Calculated properties

Within r²SCAN, the (311) boundary between twin-related β-Sn grains (remark: r2SCAN puts another bulk phase lower; may depend on the cell's size; the boundary is a wide layer) is found to have a largest interstitial void radius, measured to the nearest nucleus of 2.61 angstrom.